Calculated properties

| compound | system | method | remark | equilibrium trap charge state with the Fermi level at E$_v$ of Al$_{0.25}$Ga$_{0.75}$N [e] | stable charge q at the Al$_{0.25}$Ga$_{0.75}$N conduction-band edge Fermi level position [e] |
|---|---|---|---|---|---|
| near-interfacial nitrogen vacancy in the Al$_2$O$_3$/Al$_{0.25}$Ga$_{0.75}$N(0001) system | 6.1 Å into Al$_{0.25}$Ga$_{0.75}$N from interface 2, N-face Al$_{0.25}$Ga$_{0.75}$N (000$\bar{1}$) / Al$_2$O$_3$, mixed 1 Al, 3 Ga coordination | DFT-HSE06 | one site in one model; shallow levels aren't counted | 3 | -1 |